When AlGeMn6 in P-6m2 is calculated with r2SCAN meta-GGA (remark: not the ground state), the density of states within about 0.2 eV of the Fermi energy is 0.733 states/eV per atom, the spin polarisation in the vicinity of the Fermi level is -35.43 %, the G_H is 67.59 GPa, the Young's modulus E in the Hill approximation is 144.6 GPa, the c11 is 132.6 GPa and the c12 is 15.66 GPa.
When Mg2MoO5 in Cmcm (at a pressure of 10 GPa) is calculated with MACE-MPA-0 (machine-learned potential), the average volume per atom is 11.5 Å³/atom.
When CuNpTe2 in P2_1/c is calculated with DFT (PBEsol), the magnetic moment per atom is 1.00 μB per atom.
We ran SevenNet-0 (machine-learned potential) on FeGaHf4 in P4/mcc and found that its G_H is 25.99 GPa, its Young's modulus E in the Hill approximation is 72.54 GPa, its c11 is 141.5 GPa, its c12 is 106.5 GPa, its c13 is 96.59 GPa and its c33 is 161.4 GPa.